Simulation summary

[WC] cubic ordered SrCd0.5Hg0.5 (Fm-3m, No. 225) (remark: doubtful: it includes the strain energy of another functional's geometry): enthalpy of mixing ΔH_mix from the Pm-3m end members SrCd and SrHg = 3.880 meV/atom